Within r2SCAN, LaCo4Ru(011) surface (Cmmm) is found to have a work function of 3.48 eV. YRuVO6 (Pmna) was studied in r2SCAN, where its V/N equals 12.2 A^3/atom. InZr2SiN5 (Pbcn) was studied in r2SCAN, where its D_calc equals 5.83 g/cc, its energy relative to competing phases equals 78 meV/atom and its atomisation energy per atom equals 5.92 eV atom⁻¹. Sr3Fe3N5 (P-1) was studied in HSE06, where its calculated bandgap equals 2.11 eV. NiTeSe5 (P2_1) was studied in r2SCAN+rVV10, where its formation enthalpy equals -0.10 eV atom⁻¹. Within r2SCAN+rVV10, CoAl2S4 (I-42m) is found to have a D_calc of 2.83 g/cc and an atomisation energy per atom of 4.57 eV atom⁻¹. PrH3 (Pmmn) was studied in r2SCAN, where its V/N equals 10.6 A^3/atom. Cu2OF2 (Fddd) was studied in r2SCAN+U+rVV10 (remark: not an altermagnet), where its current spin polarization along the optimal direction equals 0.00 %, its largest altermagnetic splitting between spin-up and spin-down bands equals 0.00 eV and its mean altermagnetic band splitting equals 0.000 eV.